Q: What does DD-PBE0 on HSE06 geometries give for Nb replacing Zr neighboring an O vacancy in m-ZrO2 (charge -2, spin 1/2, on the O site with 4 Zr at a mean 2.21 Å, about C1 symmetry, nucleus: Zr with 7 O at 2.05 to 2.28 Å, 3.47 Å from the atom with the most spin) (remark: hardly checked against measurements for such a metal; the isotropic part is numerically unsure by about 3 MHz; the isotropic part lacks core polarization)?
A: The isotropic ⁹¹Zr HFCC is -8.79 MHz.